Calculated properties

When Mn2V3GaS8 (R-3m) is calculated with MACE-MPA-0 (machine-learned potential) (remark: not the ground state), the volume per atom is 18.7 Å³ per atom.

We ran OFR2 on HfRh5 (Cmmm) (at 2 GPa) and found that its DOS near E_F (about ±0.2 eV) is 1.112 states/eV per atom.

We ran r2SCAN on VReSe2Te2 (P-6m2) (on the lattice of MoReSe2Te2) and found that its net magnetic moment μ is 0.27 μB per atom.

We ran HSE06+D3(BJ) on TiVPtS6 (Cm) (-1% biaxial strain in the (010) plane) and found that its highest spin moment of any atom is 1.173 Bohr magnetons.

We ran r²SCAN+D3(BJ) on monoclinic C30H18 (P2_1/c) (at p = 4 GPa) (remark: doubtful) and found that its hole effective mass m_h* harmonically averaged over directions is 0.850 m0.

When Ge3SeTe2 (P3m1) is calculated with HSE06, the calculated bandgap energy is 0.73 eV.

When rhombohedral Sn2Te3 (R-3m) is calculated with rVV10, the DOS near E_F (about ±0.2 eV) is 0.504 states/eV per atom.

We ran HSEsol on tetragonal GaAlIr2Fe2Ti2 (P-4m2) and found that its calculated bandgap energy is 1.43 eV.

When rhombohedral Bi6O8Se (R-3) is calculated with MACE-MPA-0 (machine-learned potential), the bulk elastic modulus is 26 GPa.

When TiIr (P4/mmm) (-1.6% uniaxial strain along [110]) is calculated with r²SCAN+rVV10, the DOS near E_F (about ±0.2 eV) is 0.868 states/eV per atom, the average Fermi velocity is 4.560 10⁵ m/s, the strain energy per atom is 2.070 meV per atom and the σ (uniaxial, tension positive) is -2.946 GPa.

We ran SCAN+rVV10 on tetragonal In3HgIr4 (P4/mmm) and found that its volume per atom is 16.4 Å³ per atom.

When cubic InCo2Mn (Fm-3m) is calculated with MACE-MPA-0 (machine-learned potential) (remark: without LO-TO splitting), the highest-frequency Γ mode without LO–TO splitting is 221 1/cm.

When rhombohedral TiCaH6 (R-3m) is calculated with r2SCAN (remark: doubtful: the gap is so narrow that the bands may be crossed or inverted), the calculated bandgap energy is 0.10 eV.

When Mg4La2PtCd (Amm2) is calculated with PET-OMAD-S (machine-learned potential), the wavenumber of the lowest-lying optical phonon at the Brillouin zone centre (negative if imaginary) is -26.28 1/cm.

When half-Heusler InLiGe is calculated with MACE-MPA-0 (machine-learned potential), the speed of sound (longitudinal, polycrystalline) is 3.799 km/s, the shear sound speed (polycrystalline) is 2.084 km/s and the θ_D from the mean sound velocity is 248.7 K.

We ran B3PW91 on cubic ZrBa6O8 (Fm-3m) (+6.75% [110]/[001] shear strain) and found that its calculated bandgap energy is 4.31 eV.

We ran EAM (force field) on WCu7 (I4/mmm) and found that its G_Hill is 30.17 GPa, its VRH Young's modulus is 83.31 GPa, its elastic stiffness c11 is 216.9 GPa, its elastic stiffness c12 is 20.89 GPa, its elastic stiffness c13 is 112.4 GPa and its elastic stiffness c33 is 120.7 GPa.

We ran r2SCAN on orthorhombic SnSrSe2 (Pmc2_1) and found that its calculated bandgap energy is 0.45 eV.

When rhombohedral Pb7SSe5Te (R3m) is calculated with r2SCAN, the enthalpy of formation is -0.65 eV/atom.

When orthorhombic Al3NiLuLa2Ge2 (Amm2) is calculated with r2SCAN, the maximum distance from Ni to its first-shell neighbors is 2.982 Å.

When orthorhombic Sc2Te3 (Fddd) (+2.4% [100]/[001] shear strain) is calculated with SCAN0, the calculated bandgap energy is 1.49 eV.

When Rb3Cs3Cd6AsP5 (P31m) (-2.25% uniaxial strain along [1-100]) is calculated with HSE06, the calculated minimum direct band gap is 0.777 eV, the strain energy per atom is 4.174 meV per atom and the σ (uniaxial, tension positive) is -1.681 GPa.

When monoclinic Zn2HgMgTeSe3 (Cm) (ε_biax = +1.5% in the (001) plane) is calculated with HSE06, the CBM effective mass is 0.13 m0.

We ran rVV10 on VPt3Se4Te4 (P3m1) (spins ferromagnetic) and found that its enthalpy of formation is -0.31 eV/atom.